First-principles data

Q: What does r2SCAN+rVV10 give for a Nb atom (in Cl2Nb; bonded to 2 Cl, and to 4 Mo of the surface) of reacted NbCl5 (split into Cl2Nb (on Mo) and 3 × Cl (on Mo)) on bare Mo(110) surface (adsorbed at a surface density of 0.89 × 10¹⁴ per cm²) (remark: other products may be lower)?
A: The min. Nb-Cl bond distance is 2.40 Å, the length of the longest niobium–chlorine bond is 2.43 Å, the shortest Nb–Mo_surf bond distance is 2.56 Å, the longest adsorbate–surface Nb–Mo bond is 2.98 Å and the height above the topmost non-hydrogen atom of the adsorbate-free surface is 2.1 Å.